{"compound": "one chromium atom on an unsupported, defect-free monolayer of 1T-PtS₂", "system": "most stable binding configuration", "method": "r²SCAN+rVV10", "distance from the sheet's mid-plane [Å]": 0.52, "Bader charge of Cr [e]": 1.36, "Hirshfeld moment of Cr [μB]": 2.68, "net spin moment [μB]": 2, "shortest Cr-S distance [Å]": 2.26, "shortest Cr-Pt distance [Å]": 2.43}
{"compound": "Li single atom on defective free-standing graphene with one C vacancy", "system": "transition state for permeation through the layer", "method": "r²SCAN+rVV10", "distance from the sheet's mid-plane [Å]": 0.00, "Bader charge of Li [e]": 0.82, "Hirshfeld moment of Li [μB]": 0.02, "net spin moment [μB]": 1, "shortest Li-C distance [Å]": 1.67, "deformation energy of the sheet [eV]": 1.64}
{"compound": "Al adatom on free-standing graphene with a tetravacancy (one C and its three nearest neighbours removed)", "system": "most stable binding configuration", "method": "r²SCAN+rVV10", "distance from the sheet's mid-plane [Å]": 0.10, "Bader charge of Al [e]": 2.20, "Hirshfeld moment of Al [μB]": 0.03, "net spin moment [μB]": 3, "shortest Al-C distance [Å]": 1.85}
{"compound": "single chromium atom on free-standing graphene with a divacancy whose 4 rim carbons each carry one H", "system": "transition state for permeation through the layer", "method": "r²SCAN+rVV10", "distance from the sheet's mid-plane [Å]": 1.07, "Bader charge of Cr [e]": 1.01, "Hirshfeld moment of Cr [μB]": 3.72, "net spin moment [μB]": 4, "shortest Cr-H distance [Å]": 1.89, "shortest Cr-C distance [Å]": 2.02}
{"compound": "one bismuth adatom on free-standing graphene bearing a Stone-Wales defect", "system": "at the relaxed adatom position", "method": "r²SCAN+rVV10", "remark": "this method missed its lab check", "distance from the sheet's mid-plane [Å]": 2.53}
{"compound": "Pd (single atom) / free-standing pristine 1L 1H-MoTe₂", "system": "transition state for permeation through the layer", "method": "r²SCAN+rVV10", "distance from the sheet's mid-plane [Å]": 1.61, "Bader charge of Pd [e]": -0.56, "Hirshfeld moment of Pd [μB]": 0.00, "net spin moment [μB]": 0, "shortest Pd-Te distance [Å]": 2.45, "shortest Pd-Mo distance [Å]": 2.73}
{"compound": "single K atom on a pristine graphene monolayer without a substrate", "system": "transition state for permeation through the layer", "method": "r²SCAN+rVV10", "distance from the sheet's mid-plane [Å]": 0.02, "Bader charge of K [e]": 0.76, "Hirshfeld moment of K [μB]": 0.18, "net spin moment [μB]": 3, "shortest K-C distance [Å]": 2.29, "deformation energy of the sheet [eV]": 15.39}
{"compound": "V (single atom) / free-standing pristine 1L 1H-TaS₂", "system": "transition state for permeation through the layer", "method": "rev-vdW-DF2", "distance from the sheet's mid-plane [Å]": 0.54, "Bader charge of V [e]": 1.10, "Hirshfeld moment of V [μB]": 0.00, "net spin moment [μB]": 0, "shortest V-S distance [Å]": 2.19, "shortest V-Ta distance [Å]": 2.51}
{"compound": "one Ni atom on suspended single-layer 1T-PtS₂ with a closest-spaced pair of V_S, one per face", "system": "transition state for permeation through the layer", "method": "r²SCAN+rVV10", "distance from the sheet's mid-plane [Å]": 1.59, "Bader charge of Ni [e]": 0.56, "Hirshfeld moment of Ni [μB]": 1.06, "net spin moment [μB]": 2, "shortest Ni-Pt distance [Å]": 2.41, "shortest Ni-S distance [Å]": 2.46}
{"compound": "Li adatom on free-standing 1H-MoS₂ monolayer with a θ = 21.8° 5-7 tilt GB featuring S-S bonds", "system": "at the relaxed adatom position", "method": "r²SCAN+rVV10", "remark": "this method missed its lab check", "distance from the sheet's mid-plane [Å]": 3.07}
{"compound": "one V atom on a free-standing 1H-NbS₂ monolayer with a top-bottom S vacancy pair at the closest possible separation", "system": "at the relaxed adatom position", "method": "rev-vdW-DF2", "remark": "the same calculation in r2SCAN+rVV10 missed its lab check", "distance from the sheet's mid-plane [Å]": 1.91}
{"compound": "single Bi atom on freestanding 1H-MoSe₂ monolayer with two adjacent Se column vacancies (four Se atoms missing)", "system": "at the relaxed adatom position", "method": "r²SCAN+rVV10", "remark": "this method missed its lab check", "distance from the sheet's mid-plane [Å]": 2.02}
{"compound": "one V atom on free-standing pristine monolayer 1H-MoSe2", "system": "where it lands", "method": "r²SCAN+rVV10", "remark": "this method missed its lab check", "distance from the sheet's mid-plane [Å]": 2.96}
{"compound": "one vanadium atom on an unsupported, defect-free monolayer of 1T-PtSe₂", "system": "most stable binding configuration", "method": "r²SCAN+rVV10", "distance from the sheet's mid-plane [Å]": 0.71, "Bader charge of V [e]": 1.40, "Hirshfeld moment of V [μB]": 1.74, "net spin moment [μB]": 1, "shortest V-Pt distance [Å]": 2.38, "shortest V-Se distance [Å]": 2.42}
{"compound": "one Ni atom on suspended single-layer 1T-PtSe₂ with a closest-spaced pair of V_Se, one per face", "system": "transition state for permeation through the layer", "method": "r²SCAN+rVV10", "distance from the sheet's mid-plane [Å]": 1.38, "Bader charge of Ni [e]": 0.34, "Hirshfeld moment of Ni [μB]": 0.43, "net spin moment [μB]": 0, "shortest Ni-Pt distance [Å]": 2.41, "shortest Ni-Se distance [Å]": 2.44}
{"compound": "single In atom on a pristine graphene monolayer without a substrate", "system": "transition state for permeation through the layer", "method": "r²SCAN+rVV10", "distance from the sheet's mid-plane [Å]": 0.07, "Bader charge of In [e]": 1.40, "Hirshfeld moment of In [μB]": 0.02, "net spin moment [μB]": 1, "shortest In-C distance [Å]": 1.98, "deformation energy of the sheet [eV]": 14.17}
{"compound": "one zirconium atom on an unsupported, defect-free monolayer of 1T-HfS₂", "system": "most stable binding configuration", "method": "r²SCAN+rVV10", "distance from the sheet's mid-plane [Å]": 2.50, "Bader charge of Zr [e]": 1.46, "Hirshfeld moment of Zr [μB]": 0.61, "net spin moment [μB]": 2, "shortest Zr-S distance [Å]": 2.42, "shortest Zr-Hf distance [Å]": 3.22}
{"compound": "one lead atom on an unsupported, defect-free monolayer of 1T-ZrS₂", "system": "at the relaxed adatom position", "method": "r²SCAN+rVV10", "remark": "this method missed its lab check", "distance from the sheet's mid-plane [Å]": 3.35}
{"compound": "one Pb atom on free-standing monolayer 1H-TaS2 with one Ta vacancy", "system": "where it lands", "method": "rev-vdW-DF2", "remark": "the same calculation in r2SCAN+rVV10 missed its lab check", "distance from the sheet's mid-plane [Å]": 2.95}
{"compound": "one Ir atom on free-standing graphene with a divacancy rebuilt as three pentagons and three heptagons", "system": "where it lands", "method": "r²SCAN+rVV10", "remark": "this method missed its lab check", "distance from the sheet's mid-plane [Å]": 1.76}
{"compound": "one Sn atom on free-standing graphene with a six-atom hole (one ring) whose 6 rim atoms each carry one H", "system": "at the transition state for passing through", "method": "r²SCAN+rVV10", "distance from the sheet's mid-plane [Å]": 0.00, "Bader charge of Sn [e]": 0.78, "Hirshfeld moment of Sn [μB]": 0.00, "net spin moment [μB]": 0, "shortest Sn-C distance [Å]": 2.25, "deformation energy of the sheet [eV]": 2.84}
{"compound": "single Fe atom on freestanding 1H-WSe₂ monolayer with two adjacent Se column vacancies (four Se atoms missing)", "system": "transition state for permeation through the layer", "method": "r²SCAN+rVV10", "distance from the sheet's mid-plane [Å]": 0.00, "Bader charge of Fe [e]": -0.13, "Hirshfeld moment of Fe [μB]": 2.13, "net spin moment [μB]": 2, "shortest Fe-W distance [Å]": 2.22, "shortest Fe-Se distance [Å]": 2.70}
{"compound": "one titanium atom on an unsupported, defect-free monolayer of 1T-TiS₂", "system": "at the relaxed adatom position", "method": "r²SCAN+rVV10", "remark": "this method missed its lab check", "distance from the sheet's mid-plane [Å]": 2.33}
{"compound": "single Ca atom on freestanding 1H-WS₂ monolayer with two adjacent S column vacancies (four S atoms missing)", "system": "transition state for permeation through the layer", "method": "r²SCAN+rVV10", "distance from the sheet's mid-plane [Å]": 0.00, "Bader charge of Ca [e]": 1.33, "Hirshfeld moment of Ca [μB]": 0.16, "net spin moment [μB]": 2, "shortest Ca-W distance [Å]": 2.71, "shortest Ca-S distance [Å]": 3.00}